Simulation summary

Compound & System & Method & Remark & Result \\
\hline
conversion of CH3C(O)OOH and SiH(SiH3)(OSiH3)2 to CH3COOH and Si(OH)(SiH3)(OSiH3)2 in an aqueous medium & in pure water, 1 M undissociated molecules, continuum solvation only & ωB97M-V/SMD//B3LYP-D4 & checked against only a few measurements & ΔG_rxn at 25 °C -452.6 kJ mol⁻¹; ΔE_elec of reaction -462.7 kJ mol⁻¹ \\
conversion of HF and SiF3(CH2SiH3) to SiH3(CH3) and SiF4 in an aqueous medium & in pure water, 1 M undissociated molecules, continuum solvation only & DLPNO-CCSD(T)/CBS//B3LYP-D4 plus ωB97M-V/SMD solvation & checked against only a few measurements; the continuum hydrates HF too weakly & ΔG_rxn at 25 °C -98.6 kJ mol⁻¹ \\
reaction of Si(OH)3(OAl(OH)2(H2O)) with NH3 in water to yield Si(OH)4 and Al(OH)2(NH2)(H2O) & in pure water, 1 M undissociated molecules, continuum solvation only & LC-ωPBE-D3(BJ)/SMD//B3LYP-D4 & checked against only a few measurements & ΔG_rxn at 25 °C -12.6 kJ mol⁻¹ \\
the aqueous reaction H3PO4 + Ge(OH)(GeH3)3 → H2O + P(O)(OH)2(OGe(GeH3)3) & undissociated molecules at 1 mol/L in pure water, no explicit solvent & ωB97M-V/SMD//B3LYP-D4 & checked against only a few measurements & ΔG_rxn at 25 °C -17.3 kJ mol⁻¹; ΔE_elec of reaction -40.3 kJ mol⁻¹ \\
conversion of CH3C(O)OOH and Ge(OH)3(GeH3) to CH3COOH and Ge(OH)3(OGeH3) in an aqueous medium & in pure water, 1 M undissociated molecules, continuum solvation only & DLPNO-CCSD(T)/CBS//B3LYP-D4 plus ωB97M-V/SMD solvation & checked against only a few measurements & ΔG_rxn at 25 °C -373.3 kJ mol⁻¹ \\
conversion of H2O and Si(OH)2(CH2SiH3)2 to SiH3(CH3) and Si(OH)3(CH2SiH3) in an aqueous medium & in pure water, 1 M undissociated molecules, continuum solvation only & LC-ωPBE-D3(BJ)/SMD//B3LYP-D4 & checked against only a few measurements & ΔG_rxn at 25 °C -90.5 kJ mol⁻¹ \\
conversion of HBr and GaCl2(SbH2)(H2O) to GaBrCl2(H2O) and SbH3 in an aqueous medium & in pure water, 1 M undissociated molecules, continuum solvation only & ωB97M-V/SMD//B3LYP-D4 & checked against only a few measurements & ΔG_rxn at 25 °C -54.7 kJ mol⁻¹; ΔE_elec of reaction -52.7 kJ mol⁻¹ \\
conversion of H2O and Ge(OH)3(OSiH3) to SiH3(OH) and Ge(OH)4 in an aqueous medium & in pure water, 1 M undissociated molecules, continuum solvation only & LC-ωPBE-D3(BJ)/SMD//B3LYP-D4 & checked against only a few measurements & ΔG_rxn at 25 °C 1.9 kJ mol⁻¹ \\
conversion of HF and Ge(OH)3(OGeH3) to GeH3(OH) and GeF(OH)3 in an aqueous medium & in pure water, 1 M undissociated molecules, continuum solvation only & ωB97M-V/C-PCM//B3LYP-D4 & checked against only a few measurements & ΔG_rxn at 25 °C -18.5 kJ mol⁻¹ \\
reaction H2O2 + [In(OH)3(NH2)]⁻ = NH3 + [In(OH)3(OOH)]⁻ (aqueous, as written) & in pure water, 1 M undissociated molecules, continuum solvation only & LC-ωPBE-D3(BJ)/SMD//B3LYP-D4 & checked against only a few measurements & ΔG_rxn at 25 °C -44.4 kJ mol⁻¹ \\
the aqueous reaction Cl2 + GeH2(SiH3)2 → SiH3Cl + GeH2Cl(SiH3) & undissociated molecules at 1 mol/L in pure water, no explicit solvent & DLPNO-CCSD(T)/CBS//B3LYP-D4 plus ωB97M-V/SMD solvation & checked against only a few measurements & ΔG_rxn at 25 °C -324.9 kJ mol⁻¹ \\
aqueous reaction Si(OCH3)3(CH=CH2) + H2O → Si(OH)(OCH3)2(CH=CH2) + CH3OH & in pure water, 1 M undissociated molecules, continuum solvation only & DLPNO-CCSD(T)/CBS//B3LYP-D4 plus ωB97M-V/SMD solvation & checked against only a few measurements & ΔG_rxn at 25 °C -7.7 kJ mol⁻¹ \\
the aqueous reaction HF + GeHF(GeH3)2 → GeF2(GeH3)2 + H2 & undissociated molecules at 1 mol/L in pure water, no explicit solvent & ωB97M-V/C-PCM//B3LYP-D4 & checked against only a few measurements & ΔG_rxn at 25 °C -44.7 kJ mol⁻¹ \\
aqueous reaction Si(CH3)3(NHSi(OH)3) + H3PO4 → Si(CH3)3(NH2) + Si(OH)3(OP(O)(OH)2) & in pure water, 1 M undissociated molecules, continuum solvation only & DLPNO-CCSD(T)/CBS//B3LYP-D4 plus ωB97M-V/SMD solvation & checked against only a few measurements & ΔG_rxn at 25 °C -29.9 kJ mol⁻¹ \\
H3PO4(aq) + Ga(OH)2(AsH2)(H2O)(aq) → P(O)(OH)2(OGa(OH)2(H2O))(aq) + AsH3(aq) & in pure water, 1 M undissociated molecules, continuum solvation only & LC-ωPBE-D3(BJ)/SMD//B3LYP-D4 & checked against only a few measurements & ΔG_rxn at 25 °C -42.1 kJ mol⁻¹ \\
conversion of HF and Si(OH)(NHSiH3)3 to SiH3(NH2) and SiF(OH)(NHSiH3)2 in an aqueous medium & in pure water, 1 M undissociated molecules, continuum solvation only & LC-ωPBE-D3(BJ)/SMD//B3LYP-D4 & checked against only a few measurements; the continuum hydrates HF too weakly & ΔG_rxn at 25 °C -66.6 kJ mol⁻¹ \\
the aqueous reaction CH3C(O)OOH + SiF3(Si(SiH3)3) → CH3COOH + SiF3(OSi(SiH3)3) & undissociated molecules at 1 mol/L in pure water, no explicit solvent & ωB97M-V/C-PCM//B3LYP-D4 & checked against only a few measurements & ΔG_rxn at 25 °C -501.0 kJ mol⁻¹ \\
conversion of CH3C(O)OOH and GeH(OH)(GeH3)2 to CH3COOH and GeH(OH)(GeH3)(OGeH3) in an aqueous medium & in pure water, 1 M undissociated molecules, continuum solvation only & ωB97M-V/C-PCM//B3LYP-D4 & checked against only a few measurements & ΔG_rxn at 25 °C -363.6 kJ mol⁻¹ \\
reaction of Ta(O)(OH)2(NHTa(O)(OH)2) with HCl in water to yield Ta(O)(OH)2(NH2) and Ta(O)Cl(OH)2 & in pure water, 1 M undissociated molecules, continuum solvation only & ωB97M-V/SMD//B3LYP-D4 & checked against only a few measurements & ΔG_rxn at 25 °C -58.3 kJ mol⁻¹; ΔE_elec of reaction -66.2 kJ mol⁻¹ \\
aqueous reaction HF + H8N4Si2 (SMILES N[Si]1(N)N[SiH2]N1) → SiF(NH2)2(NHSiH2NH2) & in pure water, 1 M undissociated molecules, continuum solvation only & ωB97M-V/C-PCM//B3LYP-D4 & checked against only a few measurements & ΔG_rxn at 25 °C -130.6 kJ mol⁻¹ \\
conversion of Br2 and SiH2(SiH3)2 to HBr and SiHBr(SiH3)2 in an aqueous medium & in pure water, 1 M undissociated molecules, continuum solvation only & DLPNO-CCSD(T)/CBS//B3LYP-D4 plus ωB97M-V/SMD solvation & checked against only a few measurements & ΔG_rxn at 25 °C -187.4 kJ mol⁻¹ \\
the aqueous reaction H3PO4 + Zr(OH)3(NH2) → NH3 + Zr(OH)3(OP(O)(OH)2) & undissociated molecules at 1 mol/L in pure water, no explicit solvent & ωB97M-V/SMD//B3LYP-D4 & checked against only a few measurements & ΔG_rxn at 25 °C -89.6 kJ mol⁻¹; ΔE_elec of reaction -91.6 kJ mol⁻¹ \\
the aqueous reaction H2O2 + Si(OH)3(OSiH3) → Si(OH)3(OOH) + SiH3(OH) & undissociated molecules at 1 mol/L in pure water, no explicit solvent & PBE0-D3(BJ)/SMD//B3LYP-D4 & checked against only a few measurements & ΔG_rxn at 25 °C 30.2 kJ mol⁻¹ \\
conversion of HCl and GeH3(OH) to H2O and GeH3Cl in an aqueous medium & in pure water, 1 M undissociated molecules, continuum solvation only & PBE0-D3(BJ)/SMD//B3LYP-D4 & checked against only a few measurements & ΔG_rxn at 25 °C -53.8 kJ mol⁻¹ \\